DFT results

gas-phase electron-impact dissociative ionization CoOBr2 + e⁻ → O⁺ + CoBr2 + 2e⁻ by r2SCAN-D4//ωB97X-D3(BJ) (remark: not checked against measurements) → E_th (thermochemical, 0 K) 16.66 eV
gas-phase dissociative ionization e⁻ + Ni(CO)3(thf) → Ni(CO)3⁺ + THF + 2 e⁻, thf: tetrahydrofuran by PBE0-D3(BJ)//ωB97X-D3(BJ) (remark: not checked against measurements; the double hybrid and the other functionals disagree) → E_th (thermochemical, 0 K) 8.23 eV
gas-phase dissociative electron attachment e⁻ + Mo(NtBu)2Me2 → Mo(NtBu)2Me + CH3⁻ by B2GP-PLYP-D3(BJ)//ωB97X-D3(BJ) (remark: not checked against measurements) → E_th (thermochemical, 0 K) 3.12 eV
gas-phase dissociative electron attachment e⁻ + SiH2(nPr) → SiH2 + nPr⁻ by r2SCAN-D4//ωB97X-D3(BJ) (remark: not checked against measurements) → E_th (thermochemical, 0 K) 2.95 eV
gas-phase dissociative ionization e⁻ + InHMe → InH + CH3⁺ + 2 e⁻ by PBE0-D3(BJ)//ωB97X-D3(BJ) (remark: not checked against measurements) → E_th (thermochemical, 0 K) 11.14 eV
gas-phase dissociative ionization e⁻ + Al(acac)2 → Al(acac) + acac⁺ (rearranged) + 2 e⁻, acac: acetylacetonato by PBE0-D3(BJ)//ωB97X-D3(BJ) (remark: not checked against measurements) → E_th (thermochemical, 0 K) 13.15 eV
reaction AlH2(SiH3)(g) + e⁻ → AlH(SiH3)⁺(g) + H⁻(g) + e⁻ by ωB97M-V//ωB97X-D3(BJ) (remark: not checked against measurements) → E_th (thermochemical, 0 K) 9.26 eV
process BiF(g) + e⁻ → Bi⁺(g) + F(g) + 2e⁻ by PBE0-D3(BJ)//ωB97X-D3(BJ) (remark: not checked against measurements; an atom's spin-orbit lowering may be too small) → E_th (thermochemical, 0 K) 11.22 eV